## AuZn2Ge (No. 194)
SevenNet-l3i5 (machine-learned potential) results
mean atomic volume: 18 Å³/atom

## Si4GeSn3 (No. 38)
MACE-MPA-0 (machine-learned potential) results
Hill-averaged shear modulus GH: 22.36 GPa
Hill-averaged Young's modulus: 59.80 GPa
Poisson's ratio from the Hill-averaged bulk and shear moduli: 0.337
hardness (Vickers, empirical estimate): 3.377 GPa
polycrystalline longitudinal sound velocity: 4.585 km s⁻¹
transverse sound velocity vt of the polycrystalline aggregate: 2.272 km s⁻¹